First-principles data

* Mg2Au3Ga (P-3m1): DFT-r2SCAN plasma frequency ω_p 6.85 eV, RMS Fermi velocity 10.9 ×10⁵ m/s, ρ_0λ product 11.9 ×10⁻¹⁶ Ω m², lowest Drude plasma frequency 6.18 eV, highest plasma frequency ω_p in any direction 7.16 eV, ρ × λ (best axis) 11.0 ×10⁻¹⁶ Ω m²
* Pt3Rh2V3 (Immm, no. 71): DFT-r2SCAN plasma frequency ω_p 3.15 eV, RMS Fermi velocity 2.95 ×10⁵ m/s, ρ_0λ product 16.4 ×10⁻¹⁶ Ω m², lowest Drude plasma frequency 2.16 eV, highest plasma frequency ω_p in any direction 3.64 eV, ρ × λ (best axis) 12.3 ×10⁻¹⁶ Ω m²